1. restructured amorphous Si3N4 surface bearing NH2 and NH following exchange of 1.7 NH2 per nm² for fluorine, surface unit cell of 1.16 nm²: r2SCAN+rVV10 (remark: from a provisional projection; one patch of a glass that a learned potential made) mean F-Si ICOHP (added F bonded to 1 Si) -8.35 eV, mean F-Si bond order ICOBI (added F bonded to 1 Si) 0.61